Calculated properties

H_O in a-InGaZnO₄ (cooling rate 3 K/ps), charge -1, with H bonded to Zn at 1.62 Å, In at 2.11 Å, and 2.48 Å from the nearest O
functional: DFT-r2SCAN
remark: a learned potential made the glass; this method's wavenumbers just missed their lab check
highest harmonic wavenumber of H: 1558 cm-1
Bader charge of H: -0.44 e